First-principles data

Compound, Space group, Method, Formation energy from the elements [eV per atom]
Fe₂ZrO₅, No. 63, r2SCAN+U, -2.43
Nb₄AlC₂, No. 194, r2SCAN meta-GGA, -0.60
MgGeN2, I-42d, r2SCAN meta-GGA, -0.70
MgSnF₆, No. 148, r2SCAN meta-GGA, -3.17
orthorhombic BiSbSe₃, No. 62, r2SCAN+rVV10, -0.36
Na₂OsO₄, No. 189, r2SCAN+rVV10, -1.55
BeZnPb₂As₄, No. 82, r2SCAN meta-GGA, -0.10
Fe₃Rh₄Ga, No. 123, r2SCAN meta-GGA, -0.39